Task: estimate the HSE06 hybrid DFT result for a neutral N vacancy (next to 6 Al) in Al3InN4 [Pm-3m] (32-atom cell).
Answer: theoretical max. energy gap near EF 2.961 eV and theoretical energy gap between occupied and unoccupied states 0.000 eV

Task: estimate the HSE06+D3(BJ) result for Cd2MgO6Zn3 [Cm].
Answer: theoretical max. energy gap near EF 2.047 eV and theoretical energy gap between occupied and unoccupied states 2.047 eV

Task: estimate the DFT (PBEsol) result for the Hg_B defect in BN2Na3 [P2_1/c] (1 in 4).
Answer: theoretical max. energy gap near EF 0.950 eV and theoretical energy gap between occupied and unoccupied states 0.039 eV

Q: What does DFT (PBE) give for the Si_P defect in AlP [I-4m2] (under -0.8% of biaxial strain in the (001) plane, 1 in 27) (remark: doubtful: the moment doesn't fit the electron count, so bands are partly filled on this k-mesh)?
A: The theoretical max. energy gap near EF is 1.173 eV and the theoretical energy gap between occupied and unoccupied states is 0.000 eV.
As measured, undoped AlP (zincblende, F-43m) has a band gap of 2.43 eV (300 K, indirect).

Q: What does DFT (PBE) give for orthorhombic tridymite (O2Si) [C222_1]?
A: The theoretical max. energy gap near EF is 5.637 eV and the theoretical energy gap between occupied and unoccupied states is 5.637 eV.
Experimentally, O2Si (phase not stated) has a band gap of 9.0 eV (indirect).

Q: What does B3LYP give for As substituting for Se (next to 1 Hg and 3 Mg) in MgHgSe2 [R3m] (25% As)?
A: The theoretical max. energy gap near EF is 0.277 eV and the theoretical energy gap between occupied and unoccupied states is 0.000 eV.

Task: estimate the PBE+D3(BJ) result for the Bi_Si defect in sinoite (N2OSi2) (1 in 12).
Answer: theoretical max. energy gap near EF 2.805 eV and theoretical energy gap between occupied and unoccupied states 0.424 eV

Task: estimate the r2SCAN meta-GGA result for Pb substituting for Sc (site 1 of 2) in InGa5Sc2N8 [P-42m] (1 in 4).
Answer: theoretical max. energy gap near EF 1.648 eV and theoretical energy gap between occupied and unoccupied states 0.000 eV